Calculated properties

Q: What does vdW-DF2 give for GeH<sub>4</sub> on unpassivated, bare Ta(110) (coverage 0.81 per nm², reacted: split into GeH (on Ta) and 3 × H (on Ta), 3 Ge-H bonds opened)?
A: The shortest bond from adsorbate Ge to surface Ta is 2.64 Å.